Calculated properties

We ran r2SCAN+rVV10 on H-passivated 4H-SiC(000-1), one H per surface C, after H→I exchange of 1.0 atoms per nm² (0.98 nm² surface cell) (remark: from a provisional projection; on the hexagonally stacked one of this polytype's two terraces) and found that its bond-averaged I-C ICOHP for added I atoms with C coordination number 1 is -4.76 eV and its mean I-C bond order (ICOBI) for added I bonded to 1 C is 0.90.